Simulation summary

With HISS, we obtain for a N–H defect pair (N(O)–H(i)) in monoclinic hafnium oxide [#14] (at the O site with 3 Hf neighbors (average distance 2.08 Å), spin moment 1 μB in the +1 charge state and 0 μB in the 0 charge state) (remark: one charge is never the lowest (negative U); such values missed their lab check) a ΔE_rel at q = +1, initial geometry q = 0 of 1.34 eV, a dimensionless Huang–Rhys coupling constant S for the defect relaxing in charge state +1 from its charge 0 geometry of 37, a ħω_eff, charge state q = +1, along the +1/0 configuration coordinate of 31 meV, a ΔE_rel at q = 0, initial geometry q = +1 of 1.50 eV, a dimensionless Huang–Rhys coupling constant S for the defect relaxing in charge state 0 from its charge +1 geometry of 37 and a ħω_eff, charge state q = 0, along the +1/0 configuration coordinate of 36 meV.
With DD-r2SCAN, we obtain for a vacancy of O next to a vacancy of Si in alpha-quartz SiO2 [P3221] (net spin 1 μB at charge -1 and 0 μB at charge -2) (remark: it has rearranged away from the named sites; such values missed their lab check) a ΔE_rel at q = -1, initial geometry q = -2 of 1.43 eV, a dimensionless Huang–Rhys coupling constant S for the defect relaxing in charge state -1 from its charge -2 geometry of 34, a ħω_eff, charge state q = -1, along the -1/-2 configuration coordinate of 35 meV, a ΔE_rel at q = -2, initial geometry q = -1 of 1.48 eV, a dimensionless Huang–Rhys coupling constant S for the defect relaxing in charge state -2 from its charge -1 geometry of 34 and a ħω_eff, charge state q = -2, along the -1/-2 configuration coordinate of 36 meV.
Calculations on As on the Ga site (As(Ga)) in gallium arsenide (GaAs) (total magnetic moment 1 μB for q = +1 and 0 μB for q = 0) with hybrid DFT (HSE06) (remark: this level is far from its measurements; such values missed their lab check) yield a ΔE_rel at q = +1, initial geometry q = 0 of 0.12 eV, a dimensionless Huang–Rhys coupling constant S for the defect relaxing in charge state +1 from its charge 0 geometry of 6.0, a ħω_eff, charge state q = +1, along the +1/0 configuration coordinate of 18 meV, a ΔE_rel at q = 0, initial geometry q = +1 of 0.12 eV, a dimensionless Huang–Rhys coupling constant S for the defect relaxing in charge state 0 from its charge +1 geometry of 6.1 and a ħω_eff, charge state q = 0, along the +1/0 configuration coordinate of 19 meV.
With hybrid DFT (HSE06), we obtain for substitutional Mg on the Si site (Mg(Si)) in 4H-silicon carbide (at the k site of Si, total magnetic moment 1 μ_B for q = -1 and 0 μ_B for q = -2) (remark: such values missed their lab check) a ΔE_rel at q = -1, initial geometry q = -2 of 0.33 eV, a dimensionless Huang–Rhys coupling constant S for the defect relaxing in charge state -1 from its charge -2 geometry of 4.7, a ħω_eff, charge state q = -1, along the -1/-2 configuration coordinate of 61 meV, a ΔE_rel at q = -2, initial geometry q = -1 of 0.41 eV, a dimensionless Huang–Rhys coupling constant S for the defect relaxing in charge state -2 from its charge -1 geometry of 5.3 and a ħω_eff, charge state q = -2, along the -1/-2 configuration coordinate of 69 meV.
Calculations on substitutional P on the Si site (P(Si)) in zircon-type hafnium silicate (total magnetic moment 0 μB for q = +1 and 1 μB for q = 0) with DFT (r2SCAN) (remark: one charge is never the lowest (negative U); such values missed their lab check) yield a ΔE_rel at q = +1, initial geometry q = 0 of 2.99 eV, a dimensionless Huang–Rhys coupling constant S for the defect relaxing in charge state +1 from its charge 0 geometry of 63, a ħω_eff, charge state q = +1, along the +1/0 configuration coordinate of 45 meV, a ħω_eff, charge state q = 0, along the +1/0 configuration coordinate of 43 meV and an emission bandwidth at 0 K for hole capture by a center of charge 0 of 0.83 eV.
With DFT (r2SCAN), we obtain for a C–H defect pair (C(i)–H(i)) in silicon (Si) (total magnetic moment 1 μB for q = 0 and 0 μB for q = -1) (remark: one charge would lose its carrier to a band; such values missed their lab check) a ΔE_rel at q = 0, initial geometry q = -1 of 0.18 eV, a dimensionless Huang–Rhys coupling constant S for the defect relaxing in charge state 0 from its charge -1 geometry of 9.8, a ħω_eff, charge state q = 0, along the 0/-1 configuration coordinate of 18 meV, a ΔE_rel at q = -1, initial geometry q = 0 of 0.12 eV, a dimensionless Huang–Rhys coupling constant S for the defect relaxing in charge state -1 from its charge 0 geometry of 7.1 and a ħω_eff, charge state q = -1, along the 0/-1 configuration coordinate of 16 meV.
With HISS, we obtain for a Mn–vacancy defect pair (Mn(Ga)–Vac(Ga)) in gallium nitride (GaN) (total magnetic moment 5 μB for q = 0 and 4 μB for q = -1) (remark: the spin is unsure; such values missed their lab check) a ΔE_rel at q = 0, initial geometry q = -1 of 0.70 eV, a dimensionless Huang–Rhys coupling constant S for the defect relaxing in charge state 0 from its charge -1 geometry of 17, a ħω_eff, charge state q = 0, along the 0/-1 configuration coordinate of 37 meV, a ΔE_rel at q = -1, initial geometry q = 0 of 0.74 eV, a dimensionless Huang–Rhys coupling constant S for the defect relaxing in charge state -1 from its charge 0 geometry of 17 and a ħω_eff, charge state q = -1, along the 0/-1 configuration coordinate of 39 meV.
With DD-r2SCAN, we obtain for a vacancy–H defect pair (Vac(Ga)–H(i)) in IGZO (InGaZnO4) [#10] (cation-ordered structure, total magnetic moment 1 μB for q = -1 and 0 μB for q = -2) (remark: one charge is never the lowest (negative U); such values missed their lab check) a ΔE_rel at q = -1, initial geometry q = -2 of 1.01 eV, a dimensionless Huang–Rhys coupling constant S for the defect relaxing in charge state -1 from its charge -2 geometry of 38, a ħω_eff, charge state q = -1, along the -1/-2 configuration coordinate of 22 meV, a ΔE_rel at q = -2, initial geometry q = -1 of 1.34 eV, a dimensionless Huang–Rhys coupling constant S for the defect relaxing in charge state -2 from its charge -1 geometry of 43 and a ħω_eff, charge state q = -2, along the -1/-2 configuration coordinate of 28 meV.
With HISS, we obtain for C on Si's site next to interstitial H in beta-Si3N4 [P63/m] (net spin 0 μB at charge -1 and 1 μB at charge -2) (remark: it has rearranged away from the named sites; one charge is never the lowest (negative U); such values missed their lab check) a ΔE_rel at q = -1, initial geometry q = -2 of 2.17 eV.
With DFT (r2SCAN), we obtain for substitutional Os on the Al site (Os(Al)) in α-alumina (total magnetic moment 1 μB for q = 0 and 0 μB for q = -1) (remark: such values missed their lab check) a ΔE_rel at q = 0, initial geometry q = -1 of 1.12 eV, a dimensionless Huang–Rhys coupling constant S for the defect relaxing in charge state 0 from its charge -1 geometry of 16, a ħω_eff, charge state q = 0, along the 0/-1 configuration coordinate of 61 meV, a ΔE_rel at q = -1, initial geometry q = 0 of 1.08 eV, a dimensionless Huang–Rhys coupling constant S for the defect relaxing in charge state -1 from its charge 0 geometry of 15 and a ħω_eff, charge state q = -1, along the 0/-1 configuration coordinate of 59 meV.
With DD-r2SCAN, we obtain for substitutional Os on the Zr site (Os(Zr)) in monoclinic zirconia (overall spin moment 1 μB when the defect charge is -3, 0 μB when it is -4, metastable arrangement when it is -4) (remark: one charge is never the lowest (negative U); it has rearranged away from the named sites; such values missed their lab check) a ΔE_rel at q = -3, initial geometry q = -4 of 0.82 eV, a dimensionless Huang–Rhys coupling constant S for the defect relaxing in charge state -3 from its charge -4 geometry of 17, a ħω_eff, charge state q = -3, along the -3/-4 configuration coordinate of 39 meV, a ΔE_rel at q = -4, initial geometry q = -3 of 0.75 eV, a dimensionless Huang–Rhys coupling constant S for the defect relaxing in charge state -4 from its charge -3 geometry of 16 and a ħω_eff, charge state q = -4, along the -3/-4 configuration coordinate of 38 meV.
Calculations on a substitutional Fe dopant (Fe(Ge)) in germanium (Ge) (overall spin moment 2 μB when the defect charge is 0, 3 μB when it is -1, metastable arrangement when it is -1) with DFT (r2SCAN) (remark: the spin is unsure; may be a broken-symmetry spin state; a lower electronic state was found; depends on the cell's size; such values missed their lab check) yield a ΔE_rel at q = 0, initial geometry q = -1 of 0.06 eV, a dimensionless Huang–Rhys coupling constant S for the defect relaxing in charge state 0 from its charge -1 geometry of 7.8, a ħω_eff, charge state q = 0, along the 0/-1 configuration coordinate of 8 meV, a ΔE_rel at q = -1, initial geometry q = 0 of 0.04 eV, a dimensionless Huang–Rhys coupling constant S for the defect relaxing in charge state -1 from its charge 0 geometry of 4.2 and a ħω_eff, charge state q = -1, along the 0/-1 configuration coordinate of 9 meV.
Calculations on substitutional Zr on the Al site (Zr(Al)) in aluminum nitride (AlN) (total magnetic moment 1 μB for q = 0 and 2 μB for q = -1) with DD-r2SCAN (remark: such values missed their lab check) yield a ΔE_rel at q = 0, initial geometry q = -1 of 0.80 eV, a dimensionless Huang–Rhys coupling constant S for the defect relaxing in charge state 0 from its charge -1 geometry of 16, a ħω_eff, charge state q = 0, along the 0/-1 configuration coordinate of 43 meV, a ΔE_rel at q = -1, initial geometry q = 0 of 0.74 eV, a dimensionless Huang–Rhys coupling constant S for the defect relaxing in charge state -1 from its charge 0 geometry of 15 and a ħω_eff, charge state q = -1, along the 0/-1 configuration coordinate of 42 meV.
Calculations on interstitial H in HfZrO4 [Pc] (net spin 1 μB at charge 0 and 0 μB at charge -1) with HISS (remark: one charge is never the lowest (negative U); a lower electronic state was found; such values missed their lab check) yield a ΔE_rel at q = 0, initial geometry q = -1 of 2.26 eV and a ΔE_rel at q = -1, initial geometry q = 0 of 3.69 eV.